DFT results

Formula & Symmetry & Theory & Result \\
\hline
S3 Se1 Zn4 & #160 & HSE06 with spin-orbit coupling where it matters, at 300 K & m*$_{DOS}$,e (HSE06) 0.19 m_0 \\
P-3m1 BaMg2P2(0001) on P63/mmc GaSe(0001) & - & r²SCAN+rVV10 & ideal work of separation (W$_{sep}$) 0.299 J/m^2; shortest interfacial contact distance 3.18 Å; interfacial dipole energy 0.0642 eV \\
Al (100) (Fm$\bar{3}$m) on a VP (10$\bar{1}$0) (P6$_{3}$/mmc) substrate & - & r²SCAN+rVV10 & ideal work of separation (W$_{sep}$) 2.08 J/m^2; shortest interfacial contact distance 2.36 Å; work function difference (Al minus VP) -0.606 eV \\
BaSnO$_{3}$ (110) (Pm$\bar{3}$m) on a ScAl$_{3}$N$_{4}$ (010) (Cm) [wurtzite (11-20)] substrate & - & r²SCAN+rVV10 & ideal work of separation (W$_{sep}$) 1.88 J/m^2; shortest interfacial contact distance 1.78 Å; interfacial dipole energy -0.305 eV \\